[vdW-DF-cx] CdS3Se2Sn4 (I4mm, tetragonal): formation energy = -0.6 eV per atom
[r2SCAN meta-GGA] MgP2Sr2 (Cmc2_1, orthorhombic): density = 3.222 g/cm³, mean distance to the nearest neighbour = 2.770 Å, lattice constant a = 4.335 Å, lattice constant b = 16.42 Å, lattice constant c = 7.575 Å, mean distance from Sr to its 7 nearest neighbours = 3.215 Å
[r2SCAN meta-GGA] rutile MoO2 (P42/mnm): density of states within about 0.2 eV of the Fermi level = 0.205 states/eV per atom, spin polarisation near the Fermi level = 100 %, largest spin moment on one atom = 1.364 μB
[HSE06 hybrid DFT] Cu2Ga2SeTe3 (C2), -1.2% biaxial strain in the (001) plane: calculated band gap = 1.3 eV
[r2SCAN meta-GGA] FeGeK2Te4 (I-42m, tetragonal): volume = 33 Å³ per atom
[r2SCAN meta-GGA] AsHgSbSn (R3m, rhombohedral): volume = 32 Å³ per atom
[GAM] As4In4SZn (R3m, rhombohedral): formation energy = -0.2 eV per atom
[GGA-PBEsol] cristobalite-type BO4P (I-4, tetragonal), at a pressure of 12 GPa (remark: without LO-TO splitting): highest zone-center phonon frequency = 1081 cm⁻¹
[PBEsol on HSE06 bands + spin-orbit coupling] CdSeTeZn (Pmm2, orthorhombic), +3% isotropic strain within the (001) plane: electron mobility at 300 K (mean over directions) = 830.9 cm²/(V s), electron mobility at 300 K (in the strained plane, on average) = 822.9 cm²/(V s), electron mobility at 300 K (normal to the strained plane) = 846.9 cm²/(V s), hole mobility at 300 K (mean over directions) = 89.82 cm²/(V s), hole mobility at 300 K (in the strained plane, on average) = 100.9 cm²/(V s), hole mobility at 300 K (normal to the strained plane) = 67.76 cm²/(V s)
[GGA-PBEsol] Ca2Ga4Sr (Immm, orthorhombic), +3.6% (001) biaxial strain, out-of-plane dimension fixed: density of states within about 0.2 eV of the Fermi level = 0.607 states/eV per atom, energy relative to the unstrained cell = 19.04 meV/atom, mean in-plane stress, positive in tension = 2.966 GPa
[r2SCAN meta-GGA] LaAu2Zn2 (Fmmm): lattice constant a = 5.895 Å, lattice constant b = 5.898 Å, lattice constant c = 12.00 Å, density = 10.56 g/cm³, mean distance to the nearest neighbour = 2.753 Å, mean distance from Zn to its 8 nearest neighbours = 2.787 Å
[r2SCAN meta-GGA] Al2Ga2N7Sc3 (R-3m, rhombohedral), in the Sc3In2Al2N7 lattice (remark: without LO-TO splitting): highest zone-center phonon frequency = 681 cm⁻¹